Computed values

According to optB86b-vdW, bilayer α-In$_{2}$Se$_{3}$ (tetrahedral sides facing away from each other) sliding from AbBcA BaCcB to AbBcA CbAaC stacking (stacking sequence read from the bottom up, capital letters denote anions) (remark: not checked against measurements) has a 2D elastic constant C11 of one layer of 67.0 N/m and a 2D elastic constant C12 of one layer of 26.5 N/m.